Simulation summary

Au-doped Σ3 (111)[1-10] symmetric tilt grain boundary of fcc Cu, area per solute atom of 0.66 nm² by DFT (PBEsol) (remark: the same calculation in r2SCAN missed its lab check) => lowest segregation energy, referenced to a substitutional site in bulk Cu (negative values favour segregation) 0.00 eV